formula, symmetry, system, functional, remark, result, measured
cubic ZnO, F-43m, -, HISS, -, theoretical band gap Eg 3.35 eV, band gap = 3.27 eV (zinc blende)
rhombohedral Bi2AgK2Rb3, R-3m, -, PBEsol, -, Voigt–Reuss–Hill shear modulus 6.41 GPa; aggregate Young's modulus Y (VRH) 16.71 GPa; elastic stiffness coefficient c11 27.84 GPa; elastic stiffness coefficient c12 10.56 GPa; elastic stiffness coefficient c13 3.85 GPa; elastic stiffness coefficient c33 34.74 GPa, -
tetragonal WTa2, I4/mmm, -, mBEEF, -, density of states within about 0.2 eV of the Fermi energy 0.878 states/eV per atom; mean carrier speed at the Fermi energy 5.637 10⁵ m/s, -
monoclinic Al3Cu3Se4S2, Cm, -, SevenNet-0 (machine-learned potential), -, enthalpy of formation -0.62 eV atom⁻¹, -
orthorhombic Pb2Zr, Cmcm, -, MACE-MPA-0 (machine-learned potential), without LO-TO splitting, ω_max(Γ) 135 cm^-1, -
tetragonal VLiN2, I-42d, -, LDA, -, hole effective mass mh* harmonically averaged over directions 1.266 m_e, -
ScAg2GaS4, I-4, -, MS-B86bl, -, theoretical band gap Eg 2.02 eV, -
tetragonal B7N5As2, I-4m2, -, HSE06, -, theoretical band gap Eg 1.01 eV, -
trigonal Mg2CaP2, P-3m1, uniaxial [0001] strain of -2.4%, r2SCAN, -, mean atomic volume 21.2 Å³/atom, -
tetragonal Pd5Ti3, P4/mmm, -, MEAM (force field), without LO-TO splitting, ω_max(Γ) 264 cm^-1, -
MoSTe, R3m, +2% biaxial strain in the (0001) plane, PBEsol on HSE06 bands+SOC, -, "hole mobility at 300 K averaged over x, y and z 148.1 cm² V⁻¹ s⁻¹; μh (strain-plane average, 300 K) 200.1 cm² V⁻¹ s⁻¹", -
trigonal Pt2SnSe6, P-3m1, at a pressure of 8 GPa, r²SCAN+D3(BJ), -, lowest optical phonon frequency at Γ (imaginary shown as negative) 44.71 cm^-1, -
Li2HfCl6, R-3, -, LDA, -, mean atomic volume 20.5 Å³/atom, -
hexagonal Ni3Mo, P6_3/mmc, -, r2SCAN, -, phonon-induced electrical resistivity parallel to the basal plane at 300 K 24.32 micro-ohm cm; 300 K lattice-scattering resistivity along c 100.3 micro-ohm cm; λ 0.488; mean free path le of conduction electrons at 300 K 4.282 nm, -
SrAl, P63/mmc, -, r2SCAN, doubtful, room-temperature resistivity 32.6 micro-ohm cm, -
monoclinic Ba4P2FBr, P2/m, -, mTASK, doubtful, hole effective mass mh* harmonically averaged over directions 3.151 m_e, -
cubic PtRuZrSc, F-43m, -1% equibiaxial strain in (001), BLYP, -, density of states within about 0.2 eV of the Fermi energy 0.762 states/eV per atom; mean carrier speed at the Fermi energy 4.300 10⁵ m/s; strain energy per atom -0.610 meV per atom; half-trace of the in-plane stress tensor (compression negative) 0.001 GPa, -
rhombohedral Bi2BaSe4, R-3m, -, rVV10, -, hole effective mass mh* harmonically averaged over directions 0.306 m_e; Voigt–Reuss–Hill shear modulus 20.47 GPa; aggregate Young's modulus Y (VRH) 52.18 GPa; elastic stiffness coefficient c11 72.57 GPa; elastic stiffness coefficient c12 22.51 GPa, -
tetragonal Ni2PtCo, P4/mmm, -, r2SCAN, -, theoretical band gap Eg 0.00 eV, -
monoclinic PbSi4C3Ge2, Cm, -, r2SCAN, -, theoretical band gap Eg 0.00 eV, -
orthorhombic AgNiY2, Amm2, under +6.75% shear between [001] and [100], PBEsol, without LO-TO splitting, ω_max(Γ) 191 cm^-1, -
orthorhombic AlB2P2As, Imm2, -, PBEsol, doubtful: the gap is so narrow that the bands may be crossed or inverted, theoretical Eg^dir 0.199 eV, -
SrMgAl3, I-4m2, -, AM05+SOC, -, theoretical band gap Eg 0.00 eV, -
tetragonal ordered Mg0.5Zn0.5La, P4/mmm, -, HSE06, -, bulk modulus B0 39 GPa, -